Ir₂Au (P3̄m1, no. 164) by r2SCAN → bulk modulus K 273 GPa